RPBE run on Zn diffusion along the Σ17 (410)[001] symmetric tilt grain boundary in fcc Cu (remark: the same calculation in r2SCAN missed its lab check) finished: energy of substitutional Zn above the most favourable Zn configuration there = 0.00 eV, energy of the Zn_Cu–V_Cu pair relative to the most stable Zn state there = 0.36 eV, energy of interstitial or interstitialcy Zn above the most favourable Zn configuration there = 0.31 eV